Q: What does r2SCAN+rVV10 give for C2H10As2N2O4 (C2/c)?
A: The phonon contribution to the Helmholtz free energy (T = 50 K) is 208 meV/atom, the phonon contribution to the Helmholtz free energy (T = 100 K) is 206 meV/atom, the phonon contribution to the Helmholtz free energy (T = 200 K) is 200 meV/atom, the phonon contribution to the Helmholtz free energy (T = 298 K) is 189 meV/atom, the phonon contribution to the Helmholtz free energy (T = 600 K) is 137 meV/atom and the phonon contribution to the Helmholtz free energy (T = 1000 K) is 30 meV/atom.

Task: estimate the r2SCAN result for the magnesium chromium sulfide MgCr2S4 (Fd-3m).
Answer: phonon contribution to the Helmholtz free energy (T = 50 K) 48 meV/atom, phonon contribution to the Helmholtz free energy (T = 100 K) 46 meV/atom, phonon contribution to the Helmholtz free energy (T = 200 K) 36 meV/atom, phonon contribution to the Helmholtz free energy (T = 298 K) 16 meV/atom, phonon contribution to the Helmholtz free energy (T = 600 K) -84 meV/atom and phonon contribution to the Helmholtz free energy (T = 1000 K) -275 meV/atom

Task: estimate the r2SCAN+U result for the cesium sodium vanadium fluoride Cs2NaVF6 (C2/m).
Answer: phonon contribution to the Helmholtz free energy (T = 50 K) 40 meV/atom, phonon contribution to the Helmholtz free energy (T = 100 K) 36 meV/atom, phonon contribution to the Helmholtz free energy (T = 200 K) 18 meV/atom, phonon contribution to the Helmholtz free energy (T = 298 K) -10 meV/atom, phonon contribution to the Helmholtz free energy (T = 600 K) -136 meV/atom and phonon contribution to the Helmholtz free energy (T = 1000 K) -361 meV/atom

Q: What does r2SCAN give for AgCrSnSe2S2 (Imm2)?
A: The phonon contribution to the Helmholtz free energy (T = 50 K) is 32 meV/atom, the phonon contribution to the Helmholtz free energy (T = 100 K) is 28 meV/atom, the phonon contribution to the Helmholtz free energy (T = 200 K) is 9 meV/atom, the phonon contribution to the Helmholtz free energy (T = 298 K) is -21 meV/atom, the phonon contribution to the Helmholtz free energy (T = 600 K) is -154 meV/atom and the phonon contribution to the Helmholtz free energy (T = 1000 K) is -390 meV/atom.